Calculations on PdV2Se2S4 [C2/m] with HSE06 hybrid DFT yield a theoretical band gap of 0.0 eV.
Calculations on Hf₆ZnBi₂ [P6̄2m] with r2SCAN meta-GGA yield a states at the Fermi level per eV per atom of its element (Hf 5d) of 0.55, a states at the Fermi level per eV per atom of its element (Zn 3d) of 0.026, a states at the Fermi level per eV per atom of its element (Bi 6s) of 0.004 and a states at the Fermi level per eV per atom of its element (Bi 6p) of 0.059.